Computed values

crystal, space group, system, functional, remark, result
gaseous ReCl3, -, name: rhenium trichloride, ωB97M-V//ωB97X-D3(BJ), not checked against measurements; a ground state's spin is unsure; the ion may have a lower form, adiabatic electron affinity (AEA) 2.51 eV; anion vertical detachment energy 3.09 eV
bare (10-10)-oriented GaN substrate, -, "etch step *Ga + *NH2 + HCl(g) → *Ga-Cl + NH3(g) (HCl turning NH2 into NH3; once the site has reacted with 2 HCl), 0.99 nm² slab model", RPBE//r2SCAN+rVV10, not checked against measurements, E_rxn (non-interacting products minus non-interacting reactants) 0.12 eV
amorphous In-Zn oxide (In:Zn = 5:1), -, "In atom (bonded to 5 O; to 6 O without the defect; 2.71 Å from the defect) at an O vacancy holding two H (charge +2; as one H on metal and a hydroxyl; the missing O was bonded to 4 In and 1 Zn; nearest metals Zn at 2.0 Å, In at 2.3 Å, In at 2.6 Å, In at 2.7 Å and In at 2.8 Å)", r2SCAN, "such values missed their lab check, which had only other elements; a learned potential made the glass; the sign means little, as η is near 1", C_Q(¹¹⁵In) -145 MHz; EFG tensor asymmetry 0.97
"loss of one H atom from adsorbed CHCNCH to the Al/Ir-terminated IrAl(110) surface, leaving CHCNC* and H*", -, -, rev-vdW-DF2, -, "stretched C-H bond length in the TS geometry (bond breaking) 1.51 angstrom; imaginary frequency of the transition state (magnitude, rigid slab) 1162 cm⁻¹; net Bader charge on the adsorbate in the activated complex -1.39 e; zero-point energy correction to the forward activation energy -0.19 eV"
elementary step CHCHCHCHCHC* + O* → CCHCHCHCHC* + OH* on Rh(111), -, -, harmonic transition-state theory on rev-vdW-DF2, this method missed its lab check on barriers, "log10 of the forward rate coefficient in s⁻¹ per surface site at 200 °C, for unit coverages of the reactants 0.3; log10 of the forward rate coefficient in s⁻¹ per surface site at 300 °C, for unit coverages of the reactants 2.6; log10 of the forward rate coefficient in s⁻¹ per surface site at 400 °C, for unit coverages of the reactants 4.2; log10 kb (s⁻¹ per site, unit coverages) at 300 °C 3.0"
h-BN, P63/mmc, "vacancy of N, at the measured lattice, charge -1, atom: N with 3 B at 1.43 to 1.48 Å, 2.5 Å from the defect", HSE06 ΔSCF on r2SCAN geometries, such values missed their lab check, ΔEB(N 1s) relative to the perfect crystal -1.33 eV
"lutetium-doped Hf0.5Zr0.5O2 in the polar Pca2_1 phase, Lu on 12.5% of cation sites with compensating V_O on 3.12% of O sites", -, "no applied stress, random alloy modelled by one Hf14Zr14Lu4O62 SQS, single-domain, axis convention: 1 the longest axis, 3 parallel to P on the fluorite-referenced branch", HSE06, not checked against measurements, elastic stiffness coefficient c11 (Voigt notation) 323 GPa; elastic stiffness coefficient c22 (Voigt notation) 391 GPa; elastic stiffness coefficient c33 (Voigt notation) 395 GPa; elastic stiffness coefficient c23 (Voigt notation) 131 GPa; elastic stiffness coefficient c13 (Voigt notation) 101 GPa; elastic stiffness coefficient c12 (Voigt notation) 133 GPa
densified non-crystalline SiO2, -, "one N2 molecule, diffusion bottleneck of a single cell, in an Si7O7 ring, centered 1.93 Å from the closest atom of the guest-free glass, closest contact d(N–O) = 2.45 Å", rev-vdW-DF2 on r2SCAN+rVV10 geometries, not checked against measurements; the glass is a bond-switching model, "bottleneck energy of the easiest permeation path through the glass, relative to the permeant in vacuum 2.15 eV; diffusion barrier (highest point on the lowest-barrier path through the glass, relative to the lowest-energy site) 2.09 eV"
AgLi2Ge, "R-3m, No. 166", r2SCAN-optimized geometry, PBEsol + Boltzmann transport with a constant mean free path, the same calculation in r2SCAN missed its lab check; so anisotropic that a polycrystal's value can lie far from the mean, "295 K Hall concentration (unsigned, from the mean Hall coefficient) 1.64 ×10²² cm⁻³; Hall mobility per nanometre of carrier mean free path (T = 295 K) 1.68 cm²/(V s)"
gaseous Re(NH2), -, name: amidorhenium, ωB97M-V without VV10//ωB97X-D3(BJ), not checked against measurements, mean electronic polarisability at zero frequency 10.7 Å³
"thermal ALD of Ni2Si on Ni-terminated δ-Ni2Si(100) (axes b < a < c) from Ni(Me-amd)2, then SiH2I2", -, "doses: 10 Pa for 2 s then 100 Pa for 10 s, with 5 s purges, Me-amd: N,N'-dimethylacetamidinate", a mean-field microkinetic model on rev-vdW-DF2 (worse than guessing on published processes), "this model missed its lab check; growth from the precursor alone may be false; the precursor already loosens a ligand as it lands; the model has no sink for the precursor's carbon, so any that stays limits growth; some by-products' volatility is assumed; saturation is unsure, as dense layers rebuild the surface; by-products leave only because the model's crowding weakens their binding; unlimited, CVD-like growth from an endless supply of gas, off the film's composition, with solid C favoured", net Ni gain per ALD cycle at a substrate temperature of 400 °C 130000 atoms/nm²; net Si gain per ALD cycle at a substrate temperature of 400 °C 270000 atoms/nm²
(100)-oriented LiF surface, -, "reaction Li* + F* + C2H6(g) → Li(C2H5)* + HF(g) at a top Li atom (originally bonded to 5 F), A = 1.18 nm² per surface cell", ωB97M-V//r2SCAN+rVV10, not checked against measurements, reaction energy of the ligand uptake step 3.78 eV